Computed values

Within optB86b-vdW on r2SCAN geometries, Co on C's site in TiC [Fm-3m] (rich limits set by the pure elements or spontaneous vacancies, ignoring other compounds) (remark: not checked against measurements) is found to have a defect formation energy of dissolved Co, Ti-rich chemical potentials, bulk Co reference of 3.11 eV and a defect formation energy of dissolved Co, C-rich chemical potentials, bulk Co reference of 3.97 eV.
A molybdenum dopant on an aluminum site (Mo_{Al}) in AlRu [Pm-3m] (chemical-potential range limited by precipitation of the pure elements or by vacancies forming spontaneously, without other compounds as competing phases) was studied in PBEsol on r2SCAN geometries (remark: not checked against measurements), where its defect formation energy of dissolved Mo, Ru-rich chemical potentials, bulk Mo reference equals -0.61 eV and its defect formation energy of dissolved Mo, Al-rich chemical potentials, bulk Mo reference equals 0.64 eV.